Computed values

Crystal & Symmetry & Functional & Remark & Enthalpy of mixing ΔH_mix from the P-4m2 end members CdZnTe₂ and CdMgTe₂ [meV per atom] \\
\hline
Cd2 Mg1 Te4 Zn1 & No. 111 & r²SCAN & doubtful: it includes the strain energy of another functional's geometry & 3.109 \\